Cs2ZnF5 [P4/mmm] | SevenNet-l3i5 (machine-learned potential) | heat of formation -2.3 eV atom⁻¹
VPt3S4Se4 [Pm], sheet, 1 layer | vdW-DF (remark: doubtful) | IP 5.3 eV